DFT results

LDA on r²SCAN+rVV10 geometries gives a slab model of the tetragonal Hf₀.₅Zr₀.₅O₂ (112) surface (P42/nmc, free-standing, 12 cation layers) (indexed with a = 3.6 Å, b = 3.6 Å, c = 5.2 Å, alternating Hf/Zr layers, no adsorbates) (remark: not checked against measurements; it may have no barrier to the lower form; only metastable) a surface energy σ (mean of both faces) of 1.86 J m-2, an energy with respect to the bulk monoclinic (P21/c) phase of 438.7 meV per cation and a magnitude of the vacuum-level step across the film of 0.00 eV.
r²SCAN gives interstitial H in amorphous In-Ga-Sn-Zn oxide (In:Ga:Sn:Zn = 2:1:1:2) (charge state -1, H forms a hydroxyl on an O with one Zn (1.90 Å) and two In neighbours (2.26, 2.27 Å), nearest other O 1.47 Å from H) (remark: a learned potential made the glass; this method's wavenumbers just missed their lab check) an O-H stretching vibration wavenumber without anharmonic correction of 2199 cm^-1, an O-H bond length of 1.045 angstrom and a H Bader charge of 0.63 e.
r²SCAN+rVV10 predicts that the reaction O-H* + HfCp2Cl2 → O-Hf(C5H5)2Cl* + HCl (HfCp2Cl2 = dichlorobis(cyclopentadienyl)hafnium) at a full inhibitor layer of acetic acid (bound by AcOH + OH* → C2H3O2* + H2O; 3.4 per nm²), less one molecule per cell, on amorphous SiO2 with 4.1 OH per nm² (1.45 nm² cell) (remark: not checked against measurements; one patch of a glass that a learned potential made; the separated products may be too high; the slab has a lower form) has a reaction energy between isolated reactants and isolated products of -0.02 eV.
RPBE on r²SCAN geometries predicts that Cu diffusion by exchange with a vacancy in rhenium (Re) (P6₃/mmc, hexagonal) (substitutional on the Re site, paired with V_Re) (remark: not checked against measurements) has a migration energy for three-dimensional diffusion of 1.66 eV, an energy of the highest solute–vacancy exchange transition state above the lowest-energy solute–vacancy pair of 1.47 eV and a solute–vacancy binding enthalpy at 0 K (positive when the pair is bound) of 0.09 eV.
r²SCAN+rVV10 predicts that m-phase ZrO₂ with P21/c symmetry (epitaxial constraint: polar phase (111), biaxial strain +1%, orientation chosen by lowest energy for this phase) has a density of 6.110 g/cm^3 and an effective phonon frequency of the polar modes of 342 cm^-1.
r²SCAN predicts that a substitutional Li impurity at the Ni site (Li_{Ni}) in nickel monosilicide (NiSi) (Pnma, orthorhombic) has a Li Bader charge of 0.82 e, a Li magnetic moment of 0.0 μB, a relaxation volume of 3.0 Å^3, a nearest Li–Si separation of 2.33 angstrom and a nearest Li–Ni separation of 2.58 angstrom.
one-shot HSE06 on r²SCAN+rVV10 orbitals and geometries gives an unsupported GaN(100) film (NaCl structure, Fm-3m, 6 cation layers) (clean slab) (remark: this method missed its lab check; the k-mesh can miss a band edge) an IE from the bulk valence band edge (two-face mean) of 5.35 eV.
HSE06 (partly with r²SCAN force constants) + T-matrix and Boltzmann transport predicts that a substitutional Ca impurity at the Zn site (Ca_{Zn}) in IGZO (ZnInGaO₄) (R3m, rhombohedral) (1 × 10²⁰ neutral defects per cm³, ordered configuration, averaged over crystal directions) (remark: the same calculation in r2SCAN missed its lab check; the real, disordered material conducts heat much less well) has a κph at T = 200 K of 38.6 W m⁻¹ K⁻¹, a κph at T = 400 K of 16.6 W m⁻¹ K⁻¹ and a κph at T = 600 K of 10.6 W m⁻¹ K⁻¹.
rev-vdW-DF2 gives the reaction Al(N(CH3)2)I* → Al(N(CH3)2)* + I* on Al/Sc-terminated Al3Sc(111) (remark: this method missed its lab check) an intrinsic activation energy of the surface step, from the adsorbed reactant of 0.29 eV.
PBE0-D3(BJ)//ωB97X-D3(BJ) predicts that the loss of Br⁻ from FeBr(CO)₃ on gas-phase electron attachment to leave neutral Fe(CO)₃ (remark: not checked against measurements; a ground state's spin is unsure) has a thermochemical reaction threshold ΔE(0 K) of -0.26 eV.
r²SCAN+rVV10 predicts that gallium-doped ZrO₂ in the polar Pca2_1 phase, Ga on 6.25% of cation sites with compensating V_O on 1.56% of O sites ((001)-oriented film, ε = +1% (biaxial), one Zr₃₀Ga₂O₆₃ special quasirandom structure, monodomain, x1 along the long cell axis, x3 along P referenced to fluorite) (remark: not checked against measurements) has an elastic constant C44 of 70 GPa, an elastic constant C55 of 52 GPa and an elastic constant C66 of 86 GPa.
r²SCAN+rVV10 gives Ce-substituted ZrO₂ (monoclinic, P21/c) with a Ce cation fraction of 6.25% (εxx = εyy = -1% referred to the polar phase's (001) plane, this phase's own lowest-energy orientation, one SQS realization, Zr₃₀Ce₂O₆₄) (remark: not checked against measurements) a shortest edge length of the pseudo-cubic unit cell of 5.037 angstrom, a middle pseudocubic lattice parameter of 5.236 angstrom and a maximum pseudocubic lattice parameter of 5.340 angstrom.
transition-state theory on rev-vdW-DF2//r²SCAN+rVV10 gives the reaction O-H* + HfCl4 → O-HfCl3* + HCl on TiN(111) covered by a complete O layer continuing the N sublattice, with H on one third of the O atoms (at a gas pressure of 10 Pa, in a 0.93 nm² simulation cell) (remark: not checked against measurements; other bonds change too) an Arrhenius activation energy for desorption of the gaseous product at 250 °C of 0.15 eV and a log10(k_des/s⁻¹) of the gaseous product at 250 °C of 12.9.
transition-state theory on HSE06-D3(BJ)//r²SCAN+rVV10 gives HfCl4 adsorbed on a full inhibitor layer of bis(dimethylamino)dimethylsilane (bound by SiMe2(NMe2)2 + H* → SiC4H12N* + C2H7N; 1.4 per nm²) on Cu₂O(100) with 5.6 bridging OH/nm² (model of native copper oxide) (surface cell area 1.43 nm²) (remark: not checked against measurements; with estimated vibrations) an Arrhenius activation energy for molecular desorption (250 °C) of 1.69 eV, a common logarithm of k_des in s⁻¹ for the molecularly adsorbed species leaving intact at 150 °C of -2.6, a common logarithm of k_des in s⁻¹ for the molecularly adsorbed species leaving intact at 250 °C of 1.2 and a common logarithm of k_des in s⁻¹ for the molecularly adsorbed species leaving intact at 350 °C of 3.8.
optB88-vdW//r²SCAN+rVV10 predicts that the reaction Si-H* + Hf(NMe2)4 → Si-Hf(NMe2)3* + HNMe2 (Hf(NMe2)4 = tetrakis(dimethylamido)hafnium) on dimerized (100) face of Si₀.₅Ge₀.₅ (2×1 reconstruction, every dimer atom singly H-terminated) (surface cell area 1.22 nm²) (remark: not checked against measurements; one random arrangement of the alloy) has a ΔE, separated reactants → adsorbed products of -0.84 eV, a reaction energy between isolated reactants and isolated products of -0.28 eV and an energy of desorption of the volatile product of 0.56 eV.
LAK + Boltzmann transport with a constant mean free path predicts that Cu3Au-type Pt₃Sn (r2SCAN-optimized geometry) (remark: the same calculation in r2SCAN missed its lab check; the lattice has imaginary phonons at 295 K in one or more functionals; the mean Hall coefficient's sign depends on the scattering that is assumed) has a normal Hall coefficient at 295 K (low field, negative for n-type conduction) of 3.10 ×10⁻¹⁰ m³/C.
B2GP-PLYP-D3(BJ)//ωB97X-D3(BJ) gives the gas-phase dissociation AlCl3(PMe3) → AlCl2(PMe3) + Cl (remark: not checked against measurements) a bond dissociation energy at 0 K of 5.28 eV.
RPBE//r²SCAN+rVV10 gives the etch step F2(g) → F (near the surface, with no covalent bond to it) + F (on its neighbour Si), with the surface's C-Si parted (the first reaction of F2 near the C-Si back bond of (*Si)3CF) on 4H-SiC(000-1), with one F on each top C atom (0.98 nm² cell) (remark: not checked against measurements; on the hexagonally stacked one of this polytype's two terraces) an adsorption energy E_ads prior to reaction, with negative values for exothermic adsorption of 0.06 eV and an energy change from the separated reactants to the product of 0.33 eV.
CCSD(T)//ωB97X-D3(BJ) predicts that the gas-phase dissociation NHiPr → (CH3)2CNH + H (parent molecule: isopropylaminyl radical) (remark: not checked against measurements) has a bond dissociation energy at 0 K of 0.96 eV.
harmonic transition-state theory on RPBE//rev-vdW-DF2 gives the reaction CH2NH2* → CH2* + NH2* on Co/Si-terminated CoSi(100) a base-10 logarithm of the forward reaction rate constant in s⁻¹ at 200 °C of 4.1, a base-10 logarithm of the forward reaction rate constant in s⁻¹ at 300 °C of 5.9, a base-10 logarithm of the forward reaction rate constant in s⁻¹ at 400 °C of 7.1 and a log10 of the backward rate constant in site⁻¹ s⁻¹ at 300 °C and unit coverages of 2.0.
ωB97M-V/SMD//B3LYP-D4 gives the aqueous cleavage of the Al-N bond of [Al(OH)3-NH2]⁻ (a cluster model of AlN in an alkali) by H3PO4 (3 further explicit waters, etchant at 1 mol/L, a path on which the metal first binds the new group) (remark: this method missed its lab check; includes the metal's uptake of water; the metal may hold too few waters) a Gibbs free energy of association of the separated reactants into the reactant complex at 25 °C of -91.8 kJ/mol, a Gibbs free energy change at 25 °C from the separated reactants to transition state 1 (Al-O bond-forming step) of -82.1 kJ/mol, a relative free energy of the pre-cleavage intermediate carrying a new non-aqua ligand on the metal (25 °C, sum of isolated reactants set to zero) of -114.7 kJ/mol, a Gibbs free energy change ΔG on going from the separated reactants to the second TS (Al–N scission) at 25 °C of -92.7 kJ/mol and a Gibbs free energy of the product complex relative to the separated reactants at 25 °C of -134.1 kJ/mol.
r²SCAN+rVV10 in VASP gives Hf(NMe2)4 adsorbed on chlorinated rutile TiO2(110), with 2.6 terminal Cl and 2.6 bridging Cl per nm² (molecularly adsorbed at 0.87 per nm²) (remark: not checked against measurements; partly dissociated, with a bond stretched by over 18%; the gap nearly closes, so it's sensitive to the cell and method; depends on the slab's thickness; at best metastable, as a reacted form is lower in r2SCAN+rVV10) an Ead (negative values indicate attraction to the surface) of -1.50 eV.
HSE06 predicts that a lattice vacancy paired with a substitutional Ga impurity (v_{Si}–Ga_{Si}) in diamond cubic elemental silicon (total spin moment of 0 μB in the +1 charge state and 1 μB in the 0 charge state) (remark: such barriers missed their lab check, and real ones can be far lower) has a ΔEb for e⁻ capture (Marcus), initial charge state +1 of 0.80 eV, a ΔEb for hole capture, q = 0 (classical, from potential energy curves along the configuration coordinate) of 0.03 eV and a ΔEb for h⁺ capture (Marcus), initial charge state 0 of 0.01 eV.
r²SCAN predicts that a Zn atom (bonded to 5 O; 3.86 Å from the defect) at interstitial H (charge -1; as a hydroxyl; nearest metals Zn at 2.3 Å, Zn at 2.5 Å, Zn at 2.6 Å, In at 2.9 Å and Zn at 2.9 Å) in amorphous In-Ga-Zn oxide (In:Ga:Zn = 1:1:2) (remark: such values missed their lab check; a learned potential made the glass; it may ionize in a larger cell; metals trap two of the electrons, and in HSE06 such forms are almost never as stable as charge +1; includes a lasting rearrangement of the glass) has a ⁶⁷Zn NMR quadrupolar coupling parameter C_Q of 26.9 MHz and a quadrupole asymmetry parameter η of 0.34.